First-principles data

TASK on r²SCAN geometries gives ZnO (P63mc) with Ti on 6.25% of the Zn sites (2.6×10²¹ cm⁻³) (periodic array of neutral dopants, at the undoped r2SCAN lattice, site symmetry m, no spin-orbit coupling) (remark: the same calculation in HSE06 missed its lab check; another form is close in energy, and other methods may prefer it) an optical effective mass along c (undoped host with as many electrons in rigid bands) of 0.545 m_e and an optical effective mass perpendicular to c (undoped host with as many electrons in rigid bands) of 0.567 m_e. r²SCAN+rVV10 predicts that the reaction La-O-H* + Sn(NMe2)4 → La-O-Sn(NMe2)3* + HNMe2 (next cycle's ligand exchange; following O-H* + LaCp3 → O-La(C5H5)2* + CpH and then O-La(C5H5)2* + H2O → O-La(C5H5)(OH)* + CpH and then O-La(C5H5)(OH)* + H2O → O-La(OH)2* + CpH; the grafted La is bonded to two O and two OH of the surface) on α-cristobalite SiO2(101) slab with 4.9 single Si–OH groups per square nanometer of surface (computational cell spanning 1.63 nm^2) (remark: this method missed its lab check on barriers; the reference surface relaxed to a lower form; the starting fragment isn't quite the equation's) has an activation barrier (from the adsorbed state) of 0.28 eV, a transition-state energy (relative to the separated reactants) of -1.72 eV, a reverse barrier (from the adsorbed products) of 0.52 eV and an overall barrier (largest rise from any state to a later one, desorption included) of 0.93 eV. r²SCAN+rVV10 gives polar orthorhombic (Pca21) HfO2 with Gd on 12.5% of the cation sites and compensating vacancies on 3.12% of the O sites ((001) film at +2% biaxial strain, one quasi-random Hf28Gd4O62 cell, uniform polarization reversal with oxygen crossing the cation planes, through Pbcm) (remark: this method missed its lab check; real films switch at far lower fields) an intrinsic coercive field from the path's steepest slope (forward) of 17.2 MV/cm and an intrinsic coercive field from the path's steepest slope (backward) of 28.7 MV/cm. r²SCAN+rVV10 predicts that the reaction Al(tfac)2* + F* → Al vacancy + AlF(tfac)2(g) (tfac = trifluoroacetylacetonate) at a top Al atom (originally bonded to 5 F) on α-AlF3(01-12) at its fivefold site (1.92 nm² cell) (remark: not checked against measurements; a state may be metastable) has a desorption energy of the etch product of 5.36 eV.